| Compound | Case | Theory | Remark | Ni-O bond length in the transition state (breaking bond) [Å] | Rigid-slab imaginary frequency at the first-order saddle point, given as a positive number [1/cm] | Total net Bader charge of the adsorbed species in the TS geometry [e] | ΔZPE‡ (forward) [eV] |
|---|---|---|---|---|---|---|---|
| reaction Ni(acac)2* → Ni(acac)* + acac* on Ni/Si-terminated NiSi(010) (axes b < a < c) | acac: acetylacetonate | rev-vdW-DF2 | the surface itself rearranges; the barrier may be far too high, as the path may not begin at the reactant's lowest pose | 2.62 | 17 | -1.48 | 0.01 |